First-principles data

aqueous Si-Ge scission with the HF/H3O⁺ pair as the etchant (SiH(GeH3)(OH)-GeH3 cluster for SiGe), associative route in 1 M pre-associated etchant with 3 extra explicit solvent waters, an alternative to the lowest-lying route located
functional: r2SCAN-D4/SMD//B3LYP-D4
remark: this method missed its lab check; ωB97M-V's barriers for Ge and SiGe are far above those from measured etch rates
Gibbs free energy barrier at 25 °C (largest rise from the reactants or any preceding minimum): 94.5 kJ/mol

Sn(OH)3–OIn(OH)2(H2O) model cluster of an In-, Ga-, Zn- or Sn-containing oxide (e.g. IGZO, ITO) undergoing Sn–O bond cleavage by HF2⁻ in water, 3 extra explicit H2O, [etchant] = 1 M, incoming ligand coordinates to the metal first
functional: LC-ωPBE-D3(BJ)/SMD//B3LYP-D4
remark: this method missed its lab check; the metal has fewer neighbors than in many solids, so may react far more easily than its film; the metal may hold too few waters; ωB97M-V's barriers on metals are below measured ones; forms with a further bridge, which can be much lower, were left out
Gibbs free energy barrier at 25 °C (largest rise from the reactants or any preceding minimum): 69.5 kJ/mol
log10 k (Eyring, per bond, k in s⁻¹, 25 °C, 1 M etchant): 0.6

Ge–Ge bond cleavage by water in the Ge cluster model Ge(GeH3)(OH)2-GeH3 in the aqueous phase, 1 M etchant, no further explicit water, direct path not via an adduct
functional: ωB97M-V/SMD//B3LYP-D4
remark: this method missed its lab check; ωB97M-V's barriers for Ge and SiGe are far above those from measured etch rates
Gibbs free energy barrier at 25 °C (largest rise from the reactants or any preceding minimum): 163.2 kJ/mol
log₁₀(k_TST/s⁻¹) per bond (pure H₂O, 25 °C): -15.8

Si–H bond cleavage in the silicon cluster model Si(SiH3)3-H by HF2⁻ in aqueous solution, 4 additional explicit water molecules, 1 M etchant, associative mechanism
functional: ωB97M-V/SMD//B3LYP-D4
remark: this method missed its lab check
Gibbs free energy barrier at 25 °C (largest rise from the reactants or any preceding minimum): 87.8 kJ/mol
log10 k (Eyring, per bond, k in s⁻¹, 25 °C, 1 M etchant): -2.6
log10 of the bimolecular Eyring rate constant per bond (L mol⁻¹ s⁻¹, 25 °C, dilute limit): -2.6

HCl attack on a Ga(OH)2(H2O)-AsH2 cluster representing GaAs with Ga–As bond rupture in aqueous medium, 3 extra explicit H2O, [preassociated etchant] = 1 M, via initial coordination of the entering group to the metal
functional: ωB97M-V/C-PCM//B3LYP-D4
remark: this method missed its lab check; the metal has fewer neighbors than in many solids, so may react far more easily than its film; the metal may hold too few waters; ωB97M-V's barriers on metals are below measured ones
Gibbs free energy barrier at 25 °C (largest rise from the reactants or any preceding minimum): 93.3 kJ/mol
log10(k_Eyring/s⁻¹) per bond at 25 °C with 1 mol/L pre-associated etchant: -3.6

aqueous cleavage of the Si-H bond of SiH2(NH2)-H (a cluster model of hydrogen-rich nitride or polysilazane) by water, in neat water with 3 additional explicit waters, associative route
functional: r2SCAN-D4/SMD//B3LYP-D4
remark: this method missed its lab check; probably overstates the barrier, as another protonated group would leave first
Gibbs free energy barrier at 25 °C (largest rise from the reactants or any preceding minimum): 78.5 kJ/mol
log₁₀(k_TST/s⁻¹) per bond (pure H₂O, 25 °C): -1.0

acid hydrolysis of the Si–F bond in Si(SiH3)3–F (a cluster model of halogen-etched silicon) by H3O⁺ in aqueous solution, 4 additional explicit water molecules, 1 M etchant, associative mechanism
functional: r2SCAN-D4/SMD//B3LYP-D4
remark: this method missed its lab check; rough, as its top isn't a saddle; probably too high, as the hydronium must stay beside the bond
Gibbs free energy barrier at 25 °C (largest rise from the reactants or any preceding minimum): 77.3 kJ/mol
log10 k (Eyring, per bond, k in s⁻¹, 25 °C, 1 M etchant): -0.7

Si–O bond cleavage in Si(OSiH3)3-OSiH3 (SiO2 cluster model) by HF with H3PO4 in aqueous solution, 3 extra explicit H2O, [preassociated etchant] = 1 M, associative mechanism
functional: ωB97M-V/C-PCM//B3LYP-D4
remark: this method missed its lab check
Gibbs free energy barrier at 25 °C (largest rise from the reactants or any preceding minimum): 83.2 kJ/mol
log10(k_Eyring/s⁻¹) per bond at 25 °C with 1 mol/L pre-associated etchant: -1.8

reaction SiF3-OTi(OH)3 + HF2⁻ (aqueous Si–O cleavage, Ti silicate cluster model), 3 additional explicit water molecules, 1 M etchant, associative mechanism
functional: PBE0-D3(BJ)/SMD//B3LYP-D4
remark: this method missed its lab check; the metal has fewer neighbors than in many solids, so may react far more easily than its film; the metal may hold too few waters; forms with a further bridge, which can be much lower, were left out
Gibbs free energy barrier at 25 °C (largest rise from the reactants or any preceding minimum): 47.5 kJ/mol
log10 k (Eyring, per bond, k in s⁻¹, 25 °C, 1 M etchant): 4.5

breaking of the Si-N bond by F⁻(aq) in silicon nitride modeled as the cluster SiF3-NHSiF3, 3 additional explicit water molecules, 1 M etchant, associative mechanism
functional: ωB97M-V/SMD//B3LYP-D4
remark: this method missed its lab check; ωB97M-V's Si-N barriers are far below those from measured etch rates
Gibbs free energy barrier at 25 °C (largest rise from the reactants or any preceding minimum): 57.0 kJ/mol
log10 k (Eyring, per bond, k in s⁻¹, 25 °C, 1 M etchant): 2.8

aqueous cleavage of the Si-As bond of SiH2(OH)-AsH2 (a cluster model of arsenic-doped silicon) by acid hydrolysis with H3O⁺, 3 additional explicit water molecules, 1 M etchant, associative mechanism
functional: ωB97M-V/SMD//B3LYP-D4
remark: this method missed its lab check; probably too high, as the hydronium must stay beside the bond
Gibbs free energy barrier at 25 °C (largest rise from the reactants or any preceding minimum): 87.9 kJ/mol
log10 k (Eyring, per bond, k in s⁻¹, 25 °C, 1 M etchant): -2.6
log10 of the bimolecular Eyring rate constant per bond (L mol⁻¹ s⁻¹, 25 °C, dilute limit): -2.6

aqueous Si-N bond scission in Si(NH2)(OH)2-NHSiH3 (a cluster representing silicon nitride) by H3PO4 in the presence of H3O⁺, 3 extra explicit H2O, [preassociated etchant] = 1 M, associative mechanism
functional: ωB97M-V/C-PCM//B3LYP-D4
remark: this method missed its lab check; probably overstates the barrier, as another protonated group would leave first; ωB97M-V's Si-N barriers are far below those from measured etch rates
Gibbs free energy barrier at 25 °C (largest rise from the reactants or any preceding minimum): 19.6 kJ/mol
log10(k_Eyring/s⁻¹) per bond at 25 °C with 1 mol/L pre-associated etchant: 9.4

oxidation of the Ge–Si bond in the SiGe cluster model Ge(OH)3-SiH3 by ClO⁻ in water, explicit solvation by 3 extra waters, 1 molar etchant, oxidation in more than one elementary step
functional: PBE0-D3(BJ)/SMD//B3LYP-D4
remark: this method missed its lab check; only the oxidant's O transfer was searched, and its Cl transfer may be much faster; ωB97M-V's barriers for Ge and SiGe are far above those from measured etch rates
Gibbs free energy barrier at 25 °C (largest rise from the reactants or any preceding minimum): 33.5 kJ/mol
log10 k (Eyring, per bond, k in s⁻¹, 25 °C, 1 M etchant): 6.9

Si-O bond breaking by HF2⁻(aq) in SiO2 modeled as a Si(OH)2F-OSi(OH)3 cluster, 4 additional explicit water molecules, 1 M etchant, associative mechanism
functional: r2SCAN-D4/SMD//B3LYP-D4
remark: this method missed its lab check; the vibrations don't confirm a saddle
Gibbs free energy barrier at 25 °C (largest rise from the reactants or any preceding minimum): 42.6 kJ/mol
log10 k (Eyring, per bond, k in s⁻¹, 25 °C, 1 M etchant): 5.3

reaction SiF3-OSn(OH)3 + OH⁻ (aqueous Si–O cleavage, Sn silicate cluster model), plus 3 explicit H2O, etchant conc. 1 M, proceeding associatively on a path other than the lowest found
functional: ωB97M-V/C-PCM//B3LYP-D4
remark: this method missed its lab check; the metal has fewer neighbors than in many solids, so may react far more easily than its film; the metal may hold too few waters; forms with a further bridge, which can be much lower, were left out
Gibbs free energy barrier at 25 °C (largest rise from the reactants or any preceding minimum): 40.0 kJ/mol

hydrolytic cleavage of the indium–arsenic bond of the InAs model compound In(OH)2(H2O)-AsH2 by H3O⁺ in aqueous acid, hydrolysis route, +1 explicit H2O, 1 M etchant
functional: PBE0-D3(BJ)/SMD//B3LYP-D4
remark: this method missed its lab check; the metal has fewer neighbors than in many solids, so may react far more easily than its film; the metal may hold too few waters; with so few waters the barrier may be far off; ωB97M-V's barriers on metals are below measured ones
Gibbs free energy barrier at 25 °C (largest rise from the reactants or any preceding minimum): 92.2 kJ/mol
log10 k (Eyring, per bond, k in s⁻¹, 25 °C, 1 M etchant): -3.4